r²SCAN+D3(BJ) gives Ga₃AlIn₂Te₅Se (Cm, No. 8) a theoretical bandgap of 1.39 eV. HSE06+D3(BJ) gives Pt₂HfSe₄TeS (P1, No. 1) a theoretical bandgap of 0.84 eV.